DFT results

WC run on AgAlSe2 (silver aluminum selenide) in P42/m, No. 84 (remark: doubtful: it includes the strain energy of another functional's geometry) finished: relative total energy (I-42d phase taken as zero) = 74.21 meV per atom
r²SCANh run on AgGaSe2 (silver gallium selenide) in P-4m2, No. 115 (remark: doubtful: it includes the strain energy of another functional's geometry) finished: relative total energy (I-42d phase taken as zero) = 33.79 meV per atom
LDA run on ZnSnAs2 in R3m (remark: doubtful: it includes the strain energy of another functional's geometry) finished: relative total energy (I-42d phase taken as zero) = 35.56 meV per atom
PET-MAD-S 1.6 (machine-learned potential) run on CuInTe2 (copper indium telluride) in R3m, No. 160 finished: relative total energy (I-42d phase taken as zero) = 43.58 meV per atom
LAK run on CuAu-type copper indium sulfide (remark: doubtful: it includes the strain energy of another functional's geometry) finished: relative total energy (I-42d phase taken as zero) = -0.1 meV per atom
rev-vdW-DF2 run on SiS2 in Pna21 finished: relative total energy (I-42d phase taken as zero) = 24.99 meV per atom
MS2 run on AgAlS2 in R3m (remark: doubtful: it includes the strain energy of another functional's geometry) finished: relative total energy (I-42d phase taken as zero) = 59.49 meV per atom
revPBE0 run on CuAu-type copper indium diselenide (remark: doubtful: it includes the strain energy of another functional's geometry) finished: relative total energy (I-42d phase taken as zero) = -1.20 meV per atom
HSE06 run on AgInTe2 (silver indium telluride) in R3m, No. 160 (remark: doubtful: it includes the strain energy of another functional's geometry) finished: relative total energy (I-42d phase taken as zero) = 70.40 meV per atom
PET-OMat-S (machine-learned potential) run on AgInSe2 (silver indium selenide) in R3m, No. 160 finished: relative total energy (I-42d phase taken as zero) = 65.41 meV per atom
r2SCAN run on BeZnS2 (beryllium zinc sulfide) in Pmn21, No. 31 finished: relative total energy (I-42d phase taken as zero) = 11.88 meV per atom
MS2 run on GeS2 (germanium disulfide) in Pa-3, No. 205 (remark: doubtful: it includes the strain energy of another functional's geometry) finished: relative total energy (I-42d phase taken as zero) = 422.1 meV per atom
HSE06 run on ZnGeAs2 (zinc germanium arsenide) in R3m, No. 160 (remark: doubtful: it includes the strain energy of another functional's geometry) finished: relative total energy (I-42d phase taken as zero) = 82.26 meV per atom